Simulation summary

With r2SCAN + Boltzmann transport, we obtain for Zr-terminated CuAl2-type Zr2Si(110) with a flat, clean surface (cut with its top layer 0.87 Å above the next (Si) layer, primitive surface cell) (remark: this method missed its lab check on pure metals) a complement of the specularity parameter, 1 - p (0 for specular scattering) of 0.281, an excess resistivity × film thickness per surface, thick-film limit, mean over current directions of 9.03 μΩ cm nm, an excess resistivity × film thickness per surface, thick-film limit, for current flow along [001] of 4.14 μΩ cm nm, an excess resistivity × film thickness per surface, thick-film limit, for current flow along [1$\bar{1}$0] of 13.93 μΩ cm nm, a diffuse scattering fraction 1 - p before relaxation (0 for specular scattering) of 0.232 and a (ρ − ρ$_{bulk}$)·d per surface of a thick film in the fully diffuse limit of 32.18 μΩ cm nm.
Calculations on Zn on Ga's site in free-standing monolayer GaS with r2SCAN+rVV10 (remark: a lower bound, as the guest's own compounds aren't counted; not checked against measurements) yield a formation energy of the neutral defect (Ga-rich, Zn from hcp Zn) of 1.01 eV and a formation energy of the neutral defect (S-rich, Zn from hcp Zn) of -0.45 eV.